Q: What does PBE+D3(BJ) give for ScB3N4 (Imm2, orthorhombic) (on the lattice of AlB3N4)?
A: The mean distance to the nearest neighbour is 1.530 Å and the mean distance from the Sc site to its 3 nearest neighbours is 1.960 Å.

Task: estimate the DFT-PBEsol result for TiSiC2 (R3m, rhombohedral) (+1.6% uniaxial strain along [0001], other dimensions held).
Answer: mean distance to the nearest neighbour 1.941 Å, shortest distance from C to its first shell of neighbours 1.921 Å and longest distance from C to its first shell of neighbours 2.097 Å

Q: What does DFT-PBEsol give for Li4NbO4 (I4/m, tetragonal) (+3% biaxial strain in the (001) plane, other dimensions held)?
A: The mean distance to the nearest neighbour is 1.959 Å, the shortest distance from O to its first shell of neighbours is 1.947 Å and the longest distance from O to its first shell of neighbours is 2.060 Å.

Task: estimate the rev-vdW-DF2 result for Ca2Bi2Se5 (P-3m1, trigonal) (on the lattice of Pb2Bi2Se5).
Answer: mean distance to the nearest neighbour 2.938 Å and mean distance from the Ca site to its 6 nearest neighbours 2.981 Å

Q: What does DFT-PBEsol give for LaZn3Si2 (P6/mmm, hexagonal) (on the lattice of LaAg3Si2)?
A: The mean distance to the nearest neighbour is 2.725 Å and the mean distance from the Zn site to its 8 nearest neighbours is 2.734 Å.

Q: What does DFT (r2SCAN) give for YSc4N5 (Immm) (+3% shear strain between [100] and [010])?
A: The mean distance to the nearest neighbour is 2.256 Å, the shortest distance from N to its first shell of neighbours is 2.237 Å and the longest distance from N to its first shell of neighbours is 2.374 Å.

Q: What does DFT-PBEsol give for lead titanate (P6_3/mmc, hexagonal) (on the lattice of BaTiO3)?
A: The mean distance to the nearest neighbour is 2.082 Å and the mean distance from the Pb site to its 12 nearest neighbours is 2.875 Å.

Q: What does DFT (LDA) give for Ni4Al2BiSb (Pm, monoclinic) (+1% uniaxial strain along [001], other dimensions held)?
A: The mean distance to the nearest neighbour is 2.454 Å, the shortest distance from Ni to its first shell of neighbours is 2.385 Å and the longest distance from Ni to its first shell of neighbours is 3.069 Å.

Q: What does DFT-PBEsol give for In4PAsSb2 (R3m, rhombohedral) (+2% biaxial strain in the (0001) plane, other dimensions held)?
A: The mean distance to the nearest neighbour is 2.683 Å, the shortest distance from In to its first shell of neighbours is 2.566 Å and the longest distance from In to its first shell of neighbours is 2.847 Å.

Task: estimate the DFT-PBE result for CsLaS2 (R-3m, rhombohedral) (+4.5% shear strain between [0001] and [1-100]).
Answer: mean distance to the nearest neighbour 3.045 Å, shortest distance from La to its first shell of neighbours 2.909 Å and longest distance from La to its first shell of neighbours 2.938 Å

Task: estimate the DFT-PBE result for InAlBi2 (Pmmm) (+3.6% shear strain between [001] and [100]).
Answer: mean distance to the nearest neighbour 3.086 Å, shortest distance from In to its first shell of neighbours 3.086 Å and longest distance from In to its first shell of neighbours 3.389 Å

Q: What does DFT-PBEsol give for TlNiSb2 (P-4m2, tetragonal) (on the lattice of TlAlSb2)?
A: The mean distance to the nearest neighbour is 2.632 Å and the mean distance from the Ni site to its 4 nearest neighbours is 2.433 Å.

Q: What does DFT-PBEsol give for sodium bifluoride (R-3m, rhombohedral) (-3.6% uniaxial strain along [0001], other dimensions held)?
A: The mean distance to the nearest neighbour is 1.423 Å, the shortest distance from Na to its first shell of neighbours is 2.284 Å and the longest distance from Na to its first shell of neighbours is 2.284 Å.

Q: What does DFT-PBE give for V3Hf2Ta3C8 (Pm, monoclinic) (+3% biaxial strain in the (100) plane, other dimensions held)?
A: The mean distance to the nearest neighbour is 2.161 Å, the shortest distance from C to its first shell of neighbours is 2.055 Å and the longest distance from C to its first shell of neighbours is 2.493 Å.

Task: estimate the DFT-PBEsol result for a 2D sheet of AlB3N2P2 (+1.5% biaxial strain in its plane).
Answer: mean distance to the nearest neighbour 1.625 Å, height between the outermost atoms 3.306 Å, shortest distance from B to its first shell of neighbours 1.392 Å and longest distance from B to its first shell of neighbours 1.723 Å

Q: What does DFT-PBE give for Zr2O3S (Pmm2) (+2% biaxial strain in the (001) plane, other dimensions held)?
A: The mean distance to the nearest neighbour is 2.122 Å, the shortest distance from S to its first shell of neighbours is 2.603 Å and the longest distance from S to its first shell of neighbours is 2.799 Å.

Q: What does DFT-PBE give for Si2Bi2O (I4/mmm) (on the lattice of Si2Sb2O)?
A: The mean distance to the nearest neighbour is 2.074 Å and the mean distance from the Bi site to its 4 nearest neighbours is 2.742 Å.

Task: estimate the DFT-PBE result for AsFeO3 (R3m, rhombohedral) (+2.25% shear strain between [1-100] and [0001]).
Answer: mean distance to the nearest neighbour 1.866 Å, shortest distance from O to its first shell of neighbours 1.848 Å and longest distance from O to its first shell of neighbours 1.940 Å

Task: estimate the DFT-PBE result for InSc2N3 (Immm, orthorhombic) (on the lattice of YSc2N3).
Answer: mean distance to the nearest neighbour 2.281 Å and mean distance from the In site to its 6 nearest neighbours 2.374 Å

Q: What does DFT-PBEsol give for w-boron nitride (+1.6% biaxial strain in the (11-20) plane, other dimensions held)?
A: The mean distance to the nearest neighbour is 1.569 Å, the shortest distance from N to its first shell of neighbours is 1.569 Å and the longest distance from N to its first shell of neighbours is 1.601 Å.

Task: estimate the DFT-PBEsol result for HfZr2WC4 (Cm, monoclinic) (+1% uniaxial strain along [001], other dimensions held).
Answer: mean distance to the nearest neighbour 2.247 Å, shortest distance from C to its first shell of neighbours 2.216 Å and longest distance from C to its first shell of neighbours 2.359 Å

Task: estimate the DFT-PBE result for Zn7CdS8 (P3m1, trigonal) (on the lattice of MgZn7S8).
Answer: mean distance to the nearest neighbour 2.357 Å and mean distance from the Cd site to its 4 nearest neighbours 2.511 Å

Q: What does DFT-PBEsol give for a sheet of SnSSe (+1% biaxial strain in its plane)?
A: The mean distance to the nearest neighbour is 2.633 Å, the height between the outermost atoms is 3.035 Å, the shortest distance from Se to its first shell of neighbours is 2.692 Å and the longest distance from Se to its first shell of neighbours is 2.692 Å.

Task: estimate the DFT-PBEsol result for a 2D sheet of Sn2S3Se (+1% biaxial strain in its plane).
Answer: mean distance to the nearest neighbour 2.601 Å, height between the outermost atoms 3.069 Å, shortest distance from Se to its first shell of neighbours 2.691 Å and longest distance from Se to its first shell of neighbours 2.695 Å